DFT results

## Cu₂InGaO₄ [Imm2]
r2SCAN results
lattice constant a: 3.129 Å
lattice constant b: 22.95 Å
lattice constant c: 5.462 Å

## SnSb$_2$Te$_4$ [R-3m], Re replacing Sn, 1 in 4
r2SCAN+rVV10 results
lattice constant a: 4.337 Å
lattice constant c: 41.19 Å
mean distance from the doped site to its 6 nearest neighbours: 2.729 Å
change in volume per atom: -1.963 %

## MgPd₂Ga [P6₃/mmc], Sn substitutional on Ga (Sn_Ga), 1-in-8 replacement
r2SCAN results
lattice constant a: 4.301 Å
lattice constant c: 8.373 Å
mean distance from the doped site to its 6 nearest neighbours: 2.643 Å
change in volume per atom: 1.311 %

## InGaAlSb₃ [P2], Tl substitutional on In (Tl_In), 1-in-4 replacement
r2SCAN results
lattice constant a: 6.299 Å
lattice constant b: 6.320 Å
lattice constant c: 9.912 Å
mean distance from the doped site to its 4 nearest neighbours: 2.847 Å
change in volume per atom: 0.441 %

## TaNbC₂ [P6̄m2]
r2SCAN results
lattice constant a: 3.696 Å
lattice constant c: 4.428 Å

## Si [Ia3̄], substitutional Ga dopant (Ga_Si), 1-in-64 replacement
r2SCAN results
lattice constant a: 6.647 Å
mean distance from the doped site to its 4 nearest neighbours: 2.435 Å
change in volume per atom: 0.007 %

## KTaO₃ [C2/m], Ti substitutional on Ta (Ti_Ta) (5-fold site), 12.5% Ti-doped
r2SCAN results
lattice constant a: 9.614 Å
lattice constant b: 8.433 Å
lattice constant c: 7.812 Å
mean distance from the doped site to its 5 nearest neighbours: 1.932 Å
change in volume per atom: -0.392 %

## Fr₂RbLuF₆ [Fm3̄m], O substitutional on F (O_F), 1-in-18 replacement
HSE06 results
lattice constant a: 9.750 Å
mean distance from the doped site to its nearest neighbour: 2.223 Å
change in volume per atom: 0.651 %